Calculated properties

compound & system & functional & result \\
\hline
aqueous [Pd(C6H4N3)(H2O)3]⁺ & square planar, singlet, ligand bound by 1 ring N; ligand, in any protonation state: benzotriazole & ωB97M-V/SMD//B3LYP-D4 with no outer waters & intrinsic atomic orbital charge on Pd 1.01 e; intrinsic atomic orbital charge on the benzotriazole ligand -0.51 e; mean intrinsic atomic orbital charge per water ligand 0.17 e; intrinsic atomic orbital charge on the most positive H 0.449 e \\
aqueous [Pd(OH)3(H2O)3]⁺ & octahedral, singlet & ωB97M-V/SMD//B3LYP-D4 with no outer waters & intrinsic atomic orbital charge on Pd 1.65 e; mean intrinsic atomic orbital charge per hydroxide ligand -0.40 e; mean intrinsic atomic orbital charge per water ligand 0.18 e; intrinsic atomic orbital charge on the most positive H 0.448 e \\
water-solvated [Pd(OH)$_4$(H$_2$O)$_2$] complex & octahedral structure, 2S + 1 = 1 & ωB97M-V/SMD//B3LYP-D4 with no outer waters & intrinsic atomic orbital charge on Pd 1.65 e; mean intrinsic atomic orbital charge per hydroxide ligand -0.50 e; mean intrinsic atomic orbital charge per water ligand 0.17 e; intrinsic atomic orbital charge on the most positive H 0.445 e \\
[Pd(NH$_3$)$_4$]²⁺ dissolved in water & square-planar coordination, spin singlet & ωB97M-V/SMD//B3LYP-D4 with no outer waters & intrinsic atomic orbital charge on Pd 0.88 e; mean intrinsic atomic orbital charge per ammonia ligand 0.28 e; intrinsic atomic orbital charge on the most positive H 0.351 e \\
aqueous [Pd(C2H3N3)(H2O)3]²⁺ & square planar, singlet, ligand bound by 1 ring N, protonated at ring N; ligand, in any protonation state: 1,2,4-triazole & ωB97M-V/SMD//B3LYP-D4 with no outer waters & intrinsic atomic orbital charge on Pd 1.04 e; intrinsic atomic orbital charge on the 1,2,4-triazole ligand 0.38 e; mean intrinsic atomic orbital charge per water ligand 0.19 e; intrinsic atomic orbital charge on the most positive H 0.454 e \\
water-solvated [Pd(C$_3$H$_2$O$_4$)(H$_2$O)$_2$] complex & square planar, singlet, ligand bound by 2 carboxyl O; ligand, in any protonation state: malonate & ωB97M-V/SMD//B3LYP-D4 with no outer waters & intrinsic atomic orbital charge on Pd 1.01 e; intrinsic atomic orbital charge on the malonate ligand -1.37 e; mean intrinsic atomic orbital charge per water ligand 0.18 e; intrinsic atomic orbital charge on the most positive H 0.448 e \\
[Pd(NH$_3$)(OH)(H$_2$O)$_2$]⁺(aq) & square-planar coordination, spin singlet & ωB97M-V/SMD//B3LYP-D4 with no outer waters & intrinsic atomic orbital charge on Pd 0.95 e; intrinsic atomic orbital charge on the ammonia ligand 0.31 e; mean intrinsic atomic orbital charge per water ligand 0.16 e; intrinsic atomic orbital charge on the hydroxide ligand -0.59 e; intrinsic atomic orbital charge on the most positive H 0.445 e \\